First-principles data

gas-phase dissociative ionization e⁻ + SiMe2(SiMe3) → SiMe2⁺ + SiMe3 + 2 e⁻ / CCSD(T)//ωB97X-D3(BJ) (remark: not checked against measurements) / thermochemical threshold energy at 0 K 10.20 eV